Simulation summary

amorphous In-Ga-Zn oxide (In:Ga:Zn = 1:1:2), Zn atom (bonded to 4 O; 3.67 Å from the defect) at interstitial H (charge +1; as a hydroxyl; nearest metals Zn at 2.3 Å, Zn at 2.4 Å, Ga at 2.8 Å, Zn at 3.1 Å and Ga at 3.2 Å) by HSE06 on r2SCAN geometries (remark: such values missed their lab check; a learned potential made the glass) → quadrupole coupling C_Q of ⁶⁷Zn 30.5 MHz
underdense amorphous InGaZnO$_{4}$ of density 5.24 g/cm³, Zn atom (bonded to 4 O; 3.02 Å from the defect) at an O vacancy holding two H (charge 0; as two H on metals; the missing O was bonded to 1 In, 1 Ga and 1 Zn; nearest metals Ga at 1.7 Å, Zn at 2.0 Å, In at 2.6 Å, Zn at 3.0 Å and In at 3.6 Å) by DFT (r2SCAN) (remark: such values missed their lab check; a learned potential made the glass; includes a lasting rearrangement of the glass) → quadrupole coupling C_Q of ⁶⁷Zn 26.7 MHz, field-gradient asymmetry η 0.62
Ga-Zn-O in the amorphous phase (Ga:Zn at. ratio 2:1), Zn atom (bonded to 4 O at 1.92 to 2.05 Å), quenched structure 8, no defects by HSE06 on r2SCAN geometries (remark: such values missed their lab check; a learned potential made the glass) → quadrupole coupling C_Q of ⁶⁷Zn 24.6 MHz
amorphous oxide with a metal composition of In:Ga:Zn = 1:3:6, Zn atom (bonded to 4 O; to 5 O without the defect; 3.08 Å from the defect) at an O vacancy holding one H (charge -1; as H on metal; the missing O was bonded to 1 Ga and 3 Zn; nearest metals Zn at 1.7 Å, Ga at 1.8 Å, Zn at 2.1 Å, Zn at 2.1 Å and Ga at 3.4 Å) by DFT (r2SCAN) (remark: such values missed their lab check; a learned potential made the glass; it may ionize in a larger cell; metals trap two of the electrons, and in HSE06 such forms are almost never as stable as charge +1) → quadrupole coupling C_Q of ⁶⁷Zn 22.0 MHz, field-gradient asymmetry η 0.28
amorphous oxide with a metal composition of In:Ga:Zn = 2:1:3, Zn atom (neighbours O at 1.98, 2.00, 2.17 and 2.18 Å; H at 1.67 Å; nearest metal Zn at 2.64 Å; 1.67 Å from the defect) at an O vacancy with one H 2.6 Å away (charge -1; as H on metal; the missing O was bonded to 3 In and 1 Zn; the metals nearest to the vacant site are In at 1.8 Å, Zn at 2.3 Å, In at 2.3 Å, In at 2.6 Å and Zn at 2.8 Å) by DFT (r2SCAN) (remark: such values missed their lab check; a learned potential made the glass; it may ionize in a larger cell; metals trap two of the electrons, and in HSE06 such forms are almost never as stable as charge +1) → quadrupole coupling C_Q of ⁶⁷Zn 11.6 MHz, field-gradient asymmetry η 0.30
amorphous oxide with a metal composition of In:Ga:Zn = 1:1:4, Zn atom (neighbours O at 1.97, 1.99, 2.27 and 2.29 Å; H at 1.64 Å; nearest metal Ga at 2.87 Å; 1.64 Å from the defect) at interstitial H (charge -1; as H on metal; nearest metals Zn at 1.6 Å, Zn at 1.7 Å, In at 2.9 Å, In at 2.9 Å and Zn at 3.0 Å) by LAK on r2SCAN geometries (remark: such values missed their lab check; a learned potential made the glass; usually not the lowest form at this charge; the sign means little, as η is near 1) → quadrupole coupling C_Q of ⁶⁷Zn -21.2 MHz, field-gradient asymmetry η 0.99
Ga-Zn-O in the amorphous phase (Ga:Zn at. ratio 1:1), Zn atom (bonded to 4 O; 3.24 Å from the defect) at an O vacancy holding one H (charge +1; as H on metal; the missing O was bonded to 3 Ga; nearest metals Ga at 1.9 Å, Ga at 2.4 Å, Ga at 2.8 Å, Zn at 2.9 Å and Zn at 3.4 Å) by LAK on r2SCAN geometries (remark: such values missed their lab check; a learned potential made the glass) → quadrupole coupling C_Q of ⁶⁷Zn 29.7 MHz
Ga-Zn-O in the amorphous phase (Ga:Zn at. ratio 1:5), Zn atom (bonded to 4 O; 2.92 Å from the defect) at an O vacancy holding one H (charge -1; as H on metal; the missing O was bonded to 2 Ga and 1 Zn; nearest metals Ga at 1.6 Å, Zn at 2.0 Å, Ga at 2.9 Å, Zn at 3.0 Å and Zn at 3.3 Å) by DFT (r2SCAN) (remark: such values missed their lab check; a learned potential made the glass; metals trap two of the electrons, and in HSE06 such forms are almost never as stable as charge +1) → quadrupole coupling C_Q of ⁶⁷Zn 47.1 MHz, field-gradient asymmetry η 0.37
In-Zn-O in the amorphous phase (In:Zn at. ratio 1:5), Zn atom (bonded to 4 O at 1.92 to 1.98 Å), quenched structure 6, no defects by HSE06 on r2SCAN geometries (remark: such values missed their lab check; a learned potential made the glass) → quadrupole coupling C_Q of ⁶⁷Zn -8.5 MHz
In-Zn-O in the amorphous phase (In:Zn at. ratio 2:1), Zn atom (bonded to 4 O; 3.85 Å from the defect) at an O vacancy (charge 0; the missing O was bonded to 3 In; nearest metals In at 1.7 Å, In at 2.1 Å, In at 3.4 Å, In at 3.6 Å and In at 3.8 Å) by LAK on r2SCAN geometries (remark: such values missed their lab check; a learned potential made the glass; it may ionize in a larger cell) → quadrupole coupling C_Q of ⁶⁷Zn 23.9 MHz
amorphous oxide with a metal composition of In:Ga:Zn = 10:1:1, Zn atom (bonded to 5 O; to 4 O without the defect; 2.52 Å from the defect) at an O vacancy holding two H (charge +2; as one H on metal and a hydroxyl; the missing O was bonded to 3 In and 1 Ga; nearest metals Ga at 1.8 Å, In at 2.2 Å, In at 2.5 Å, In at 2.8 Å and In at 3.6 Å) by DFT (r2SCAN) (remark: such values missed their lab check; a learned potential made the glass; includes a lasting rearrangement of the glass; the sign means little, as η is near 1) → quadrupole coupling C_Q of ⁶⁷Zn 17.1 MHz, field-gradient asymmetry η 0.96
Ga-Zn-O in the amorphous phase (Ga:Zn at. ratio 1:2), Zn atom (bonded to 4 O; 3.24 Å from the defect) at interstitial H (charge -1; as a hydroxyl; nearest metals Ga at 2.5 Å, Zn at 2.6 Å, Zn at 2.7 Å, Zn at 2.8 Å and Ga at 2.8 Å) by LAK on r2SCAN geometries (remark: such values missed their lab check; a learned potential made the glass; metals trap two of the electrons, and in HSE06 such forms are almost never as stable as charge +1; the sign means little, as η is near 1) → quadrupole coupling C_Q of ⁶⁷Zn -16.6 MHz
Ga-Zn-O in the amorphous phase (Ga:Zn at. ratio 5:1), Zn atom (bonded to 4 O; 2.22 Å from the defect) at an O vacancy (charge +2; the missing O was bonded to 2 Ga and 1 Zn; nearest metals Zn at 2.2 Å, Ga at 2.4 Å, Ga at 2.9 Å, Zn at 3.3 Å and Ga at 3.3 Å) by HSE06 on r2SCAN geometries (remark: such values missed their lab check; a learned potential made the glass; includes a lasting rearrangement of the glass) → quadrupole coupling C_Q of ⁶⁷Zn 17.7 MHz
amorphous In-Zn oxide (In:Zn = 1:3), Zn atom (bonded to 4 O; to 5 O without the defect; 2.27 Å from the defect) at interstitial H (charge -1; as a hydroxyl; nearest metals Zn at 2.3 Å, Zn at 2.4 Å, Zn at 2.5 Å, Zn at 2.5 Å and Zn at 2.5 Å) by HSE06 on r2SCAN geometries (remark: such values missed their lab check; a learned potential made the glass; it may ionize in a larger cell; metals trap two of the electrons, and in HSE06 such forms are almost never as stable as charge +1) → quadrupole coupling C_Q of ⁶⁷Zn 21.3 MHz
amorphous oxide with a metal composition of In:Ga:Zn = 5:1:3, Zn atom (bonded to 4 O; 3.58 Å from the defect) at an O vacancy holding one H (charge -1; as H on metal; the missing O was bonded to 2 In, 1 Ga and 1 Zn; nearest metals Ga at 1.8 Å, In at 2.1 Å, In at 2.2 Å, Zn at 2.2 Å and In at 3.5 Å) by HSE06 on r2SCAN geometries (remark: such values missed their lab check; a learned potential made the glass; it may ionize in a larger cell; metals trap two of the electrons, and in HSE06 such forms are almost never as stable as charge +1; the sign means little, as η is near 1) → quadrupole coupling C_Q of ⁶⁷Zn -24.0 MHz
amorphous oxide with a metal composition of In:Ga:Zn = 3:1:1, Zn atom (bonded to 3 O; to 4 O without the defect; 2.42 Å from the defect) at an O vacancy (charge 0; the missing O was bonded to 3 In and 1 Zn; nearest metals In at 1.8 Å, In at 2.1 Å, Zn at 2.4 Å, In at 2.4 Å and Ga at 2.9 Å) by HSE06 on r2SCAN geometries (remark: such values missed their lab check; a learned potential made the glass) → quadrupole coupling C_Q of ⁶⁷Zn 54.3 MHz